First-principles data

r2SCAN+rVV10 run on glassy SiO2–BaO–TiO2 (50 mol% SiO2, 33 mol% BaO, 17 mol% TiO2) (remark: a learned potential made the glass) finished: density (d) = 3.864 g/cc, Young's modulus E = 57.171 GPa, mean cationic coordination number ⟨CN⟩ = 5.464, bond length averaged over all bonds = 2.245 Å, E_form = -3.188 eV/atom